First-principles data

Task: estimate the GGA-PBEsol result for HfAg2S2Se in C2/m (under uniaxial strain of +2% in the [010] direction, other dimensions fixed).
Answer: hole effective mass (harmonic mean over directions) 0.598 mₑ, strain-induced change in total energy 2.142 meV per atom and uniaxial stress σ (positive in tension) 1.666 GPa

Task: estimate the GGA-PBEsol result for Ba2SrCaSe3S in C2/m (C2/m order with 50% unlike pairs).
Answer: volume per atom 30 Å^3/atom